Simulation summary

Hole carriers in C4H14F5N2Sc (space group No. 72) was studied in HSE06 + SOC (remark: The holes are so heavy that they may hop rather than move in bands, which the calculation assumes), where its thermoelectric power (TEP) at 600 K with doping of 1e+18 per cubic centimetre equals 821 μV K⁻¹, its thermoelectric power (TEP) at 600 K with doping of 1e+19 per cubic centimetre equals 623 μV K⁻¹, its thermoelectric power (TEP) at 600 K with doping of 1e+20 per cubic centimetre equals 424 μV K⁻¹ and its thermoelectric power (TEP) at 600 K with doping of 1e+21 per cubic centimetre equals 222 μV K⁻¹.

Within r2SCAN + SOC, ordered MnAs0.75P0.25 (space group No. 25) is found to have a MAE/V of 0.0015 MJ/m³.